Computed values

Formula  Space group  System  Method  Remark  Result
hexagonal ScMg2Se3F  No. 187  +1.5% biaxial strain in the (0001) plane  DFT (PBEsol)  -  energy relative to the unstrained cell 4.266 meV/atom; mean in-plane stress, positive in tension 2.556 GPa
cubic In4P3N  No. 215  -0.8% biaxial strain in the (001) plane  MACE-MPA-0 (machine-learned potential)  -  energy relative to the unstrained cell 0.966 meV/atom; mean in-plane stress, positive in tension -0.804 GPa
ZrSSe  -  2D sheet, +2% biaxial strain in its plane  SevenNet-0 (machine-learned potential)  -  energy relative to the unstrained cell 6.847 meV/atom; mean in-plane stress, positive in tension 1.311 N/m
rhombohedral PI3  No. 148  -0.5% uniaxial strain along [1-100]  MACE-MPA-0+D3(BJ) (machine-learned potential)  doubtful: it relaxed to a cell whose proportions differ from the given one's by over 8%  energy relative to the unstrained cell 0.105 meV/atom; uniaxial stress, positive in tension -0.214 GPa
HgZnS2  P3m1  -3.6% biaxial strain in the (0001) plane, other dimensions held  PBE+U  -  energy relative to the unstrained cell 26.40 meV/atom; mean in-plane stress, positive in tension -5.153 GPa
Sr3Al2Sn2  Immm  +4.5% biaxial strain in the (001) plane  MACE-MPA-0 (machine-learned potential)  -  energy relative to the unstrained cell 25.99 meV/atom; mean in-plane stress, positive in tension 2.624 GPa
Sn3S5Se  P3m1  +1.5% biaxial strain in the (0001) plane, other dimensions held  PET-MAD-S 1.6+D3(BJ) (machine-learned potential)  -  energy relative to the unstrained cell 5.410 meV/atom; mean in-plane stress, positive in tension 2.396 GPa
rhombohedral ordered In0.5GaAl0.5Se3  No. 146  -3% uniaxial strain along [0001]  PET-MAD-S 1.6 (machine-learned potential)  -  energy relative to the unstrained cell 6.105 meV/atom; uniaxial stress, positive in tension -2.858 GPa